r2SCAN run on ordered Hf0.25Zr0.75S2 (C222) finished: electron effective mass = 0.25 m_e
PBEsol run on Mg6S4TeSe (P3), -2.4% biaxial strain in the (0001) plane finished: electron effective mass = 0.23 m_e
PBEsol run on Cd7S4Se3 (R3m) finished: electron effective mass = 0.08 m_e
PBEsol run on 8H-SiC (P63mc) finished: electron effective mass = 0.38 m_e [experiment: SiC (α, P63mc): electron mass 0.6 m_e (averaged effective mass)]
PBEsol run on K5AuO2I2 (Pbam), at 2 GPa finished: electron effective mass = 0.80 m_e
LDA run on TiRuO3 (R3c) finished: electron effective mass = 1.31 m_e
r2SCAN run on ordered In0.8Al0.2Sb (R3m) finished: electron effective mass = 0.03 m_e
LAK run on GaAlO3 (Cm) finished: electron effective mass = 0.34 m_e
GFN1-xTB (tight binding) run on Mo2S3Se (P3m1), -1.5% biaxial strain in the (0001) plane (remark: doubtful: it relaxed to a cell whose proportions differ from the given one's by over 8%) finished: electron effective mass = 0.85 m_e
LDA (VWN) run on ordered In0.5Al0.5N (P3m1) finished: electron effective mass = 0.14 m_e
PBEsol run on TiSi6C7 (R3m) finished: electron effective mass = 1.10 m_e
PBE run on ordered Ga0.8Al0.2N (R3m) finished: electron effective mass = 0.17 m_e
PBE+D3(BJ) run on ordered W0.75Mo0.25Se2 (P-6m2), +1% biaxial strain in the (0001) plane, other dimensions held finished: electron effective mass = 0.53 m_e
rVV10 run on ZnSn3O4 (P4mm), at 4.5 GPa finished: electron effective mass = 0.46 m_e
optB88-vdW run on TiSiO4 (F-43m) (remark: doubtful) finished: electron effective mass = 3.66 m_e
GFN1-xTB (tight binding) run on GeSi2N4 (P21/m) finished: electron effective mass = 0.98 m_e
r2SCAN run on Ba3SnTi2O9 (Cmmm) finished: electron effective mass = 2.22 m_e
PBEsol run on ordered ZnS0.875Se0.125 (P3m1) finished: electron effective mass = 0.16 m_e
r2SCAN run on Pd3Nb2Se8 (Pbam), +2% biaxial strain in the (001) plane, other dimensions held finished: electron effective mass = 0.57 m_e
TPSS run on M'-YTaO4 finished: electron effective mass = 1.75 m_e
revPBE run on Pb6S5Se (C2/m) (remark: doubtful) finished: electron effective mass = 0.16 m_e
PW91 run on AlBN2 (P-6m2), at 4 GPa finished: electron effective mass = 0.59 m_e
PW91 run on Cs4BiTaBr12 (P-3m1) (remark: doubtful) finished: electron effective mass = 2.43 m_e
rev-vdW-DF2 run on ScBN2 (P3m1) finished: electron effective mass = 1.01 m_e
WC run on LaYSc2O6 (Pm), at 1.5 GPa finished: electron effective mass = 1.08 m_e
PBEsol run on Sc2Al3B3N8 (Pm) finished: electron effective mass = 1.16 m_e
r2SCAN+D3(BJ) run on ordered GaTe0.5Se0.5 (P3m1) finished: electron effective mass = 0.14 m_e
LDA run on beta-SiBr4, +0.75% uniaxial strain along [001] finished: electron effective mass = 0.66 m_e
PBEsol+D3(BJ) run on sinoite (Si2N2O), -1.6% biaxial strain in the (001) plane finished: electron effective mass = 0.46 m_e
PBEsol run on SnSi2O6 (C2), +1% uniaxial strain along [001] finished: electron effective mass = 0.57 m_e
PBE run on ordered ScIn0.5Ga0.5O3 (R3), +1.5% biaxial strain in the (0001) plane finished: electron effective mass = 0.43 m_e
GLLB-SC run on PCl3 (P63) (remark: doubtful) finished: electron effective mass = 2.28 m_e